First-principles data

[r2SCAN meta-GGA] MgZr3Fe8 (R3m): 4d-projected electron count per Zr site in the occupied bands = 3.2, DOS-weighted average of E − EF over occupied Zr 4d states = -2.22 eV, 3d-projected electron count per Fe site in the occupied bands = 6.8, DOS-weighted average of E − EF over occupied Fe 3d states = -2.33 eV